Simulation summary

Crystal, Symmetry, Case, Functional, Remark, Result
Ru2B3, "P63/mmc, no. 194", "osmium on the ruthenium site, 1/16 substitution", r2SCAN+SOC, -, electronic density of states near the Fermi level (within about 0.4 eV) 0.192 states/eV per atom
ReMoAu10, "Imm2, no. 44", -, HSE06, doubtful, formation energy referenced to the P-62m phases of MoAu5 and ReAu5 0.228 meV atom⁻¹